Task: estimate the rev-vdW-DF2 result for the reaction Hhfac* → hfac* + H* on Rh(211) (Hhfac: hexafluoroacetylacetone (enol), hfac: hexafluoroacetylacetonate).
Answer: O-H bond length in the transition state (breaking bond) 1.45 Å, absolute value of the transition-state imaginary frequency, frozen slab 975 cm^-1, net QTAIM charge on the adsorbate in the transition state -0.88 e and ΔE_ZPE‡ for the forward reaction -0.22 eV

Task: estimate the r²SCAN-D4//ωB97X-D3(BJ) result for gaseous H2CN (name: methaniminyl radical) (remark: this method's mean absolute error is over its lab check's limit).
Answer: EA_ad 0.38 eV

Q: What does HSE06 (partly with r²SCAN force constants) + T-matrix and Boltzmann transport give for the point defect O(C) in 3C-carborundum (charge +2, no free-carrier scattering, 1e20 defects/cm³) (remark: the same calculation in r2SCAN missed its lab check on dopants that give free carriers; the defect's scattering is probably a little low; may not be converged in the phonon mesh)?
A: The LTC at room temperature with the defect modelled solely by changes in interatomic force constants is 293 W m-1 K-1.

Q: What does r²SCAN-D4//ωB97X-D3(BJ) give for the gas-phase dissociative electron attachment e⁻ + La(SH)2 → La(SH)⁻ + SH (remark: not checked against measurements)?
A: The Eth (thermochemical, 0 K) is 2.93 eV.

Task: estimate the dielectric-dependent r²SCAN hybrid on r²SCAN geometries result for the perfect dislocation with an angle of 60° between Burgers vector and line direction in GaSb (gallium(III) antimonide) (F-43m, #216) (Burgers vector 1/2⟨110⟩, line along ⟨110⟩, glide plane (111), core structure: glide set, with a 5/7 ring and a single period, dipole array with cores 21 Å apart) (remark: the same calculation in HSE06 missed its lab check).
Answer: topmost filled level over both cores, measured from the top of the bulk valence band, at a bulk gap of 0.7 eV 0.13 eV and lowest unoccupied level relative to the bulk VBM (over both cores, bulk band gap 0.7 eV) 0.48 eV

Q: What does r²SCAN ΔSCF on r²SCAN+rVV10 geometries give for an S atom (bonded to 4 Mo of the surface) of reacted SOCl2 (split into S (on Mo), O (on Mo) and 2 × Cl (on Mo)) on pristine Mo(110) (coverage 0.89 per nm²) (remark: other products may be lower)?
A: The binding energy Eb of the sulfur 2p3/2 level with respect to the Fermi energy after calibration to one experimental line is 161.61 eV.

Task: estimate the HSE06 hybrid DFT result for a Cl(O)-V(O) pair in alpha-aluminum(III) oxide (R-3c, #167) (charge 0, spin 1/2, about C1 symmetry, nucleus: O with 4 Al at 1.82 to 2.04 Å, 3.31 Å from the atom with the most spin).
Answer: ¹⁷O HFC principal value Aii (lowest in magnitude) -43.6 MHz, ¹⁷O principal hyperfine coupling constant (middle by magnitude) -43.8 MHz, principal component of A(¹⁷O) with the largest absolute value -59.1 MHz and core-polarization contribution to the ¹⁷O isotropic hyperfine coupling constant 3.22 MHz

Task: estimate the r²SCAN+rVV10 result for the reaction O-HfI3* + H → O-HfI2* + HI (ligand's removal by a hydrogen atom; following O-H* + HfI4 → O-HfI3* + HI; the grafted Hf is bonded to one O and one OH of the surface) on α-cristobalite SiO2(101) with 4.9 single silanols per nm² (1.63 nm² cell).
Answer: zero-point energy correction to the adsorption energy before reaction 0.01 eV and zero-point vibrational contribution to the energy of reaction, from isolated reactants to isolated products 0.12 eV